First-principles data

Task: estimate the r2SCAN+rVV10 result for Sr6N2Po3 in I4/mmm.
Answer: volume 31.7 Å³/atom

Task: estimate the r2SCAN+U result for flinkite (Mn₃(AsO₄)(OH)₄).
Answer: calculated least direct gap 1.65 eV

Task: estimate the r2SCAN result for Sr₂Ca₆Au in Fm3̄m.
Answer: interband ε2 (3 eV) 2.3 and interband ε2 (5 eV) 2.6

Q: What does r2SCAN give for Rb2Pb2TeO6 in C2/m?
A: The calculated band gap is 1.92 eV.

Task: estimate the r2SCAN result for Sc₄SbN₃ in P6₃/mmc.
Answer: interband ε2 (3 eV) 3.6 and interband ε2 (5 eV) 7.3

Task: estimate the r2SCAN result for AlB2-type MgB₂.
Answer: interband ε2 (3 eV) 4.3 and interband ε2 (5 eV) 5.0

Q: What does r2SCAN+U give for olivine LiCoAsO₄?
A: The magnetic moment is 0.00 μB/atom.

Task: estimate the r2SCAN+rVV10 result for C₇H₁₀N₂O₂ in P1̄.
Answer: shear modulus 7.7 GPa, Young's modulus 19.6 GPa, Poisson ratio 0.27, density 1.47 g/cm³, hydrostatic bulk modulus 13.5 GPa and universal anisotropy index 3.6

Task: estimate the r2SCAN+rVV10 shifted to the HSE06 gap result for PuB₂O₆ in C2.
Answer: refractive index at long wavelengths 1.79, electronic permittivity 3.20, refractive index at 589 nm 1.82, birefringence at long wavelengths 0.168, birefringence at 589 nm 0.167 and Abbe number 30

Task: estimate the r2SCAN result for HfTi₂Se₄ in C2/m.
Answer: elastic constant (C11) 120 GPa, elastic constant (C12) 42.6 GPa, elastic constant (C13) 40.4 GPa, elastic constant (C22) 103 GPa, elastic constant (C23) 40.6 GPa and elastic constant (C33) 136 GPa

Q: What does r2SCAN give for Ba2Au3In6 in P-62m?
A: The states at the Fermi level per eV per atom of its element (Ba 5d) is 0.48, the states at the Fermi level per eV per atom of its element (Au 5d) is 0.080, the states at the Fermi level per eV per atom of its element (In 5s) is 0.057 and the states at the Fermi level per eV per atom of its element (In 5p) is 0.50.

Task: estimate the r2SCAN+rVV10 result for C₁₂H₁₆Fe₂N₄O₂S₂ in Cc.
Answer: volume 10.8 Å³/atom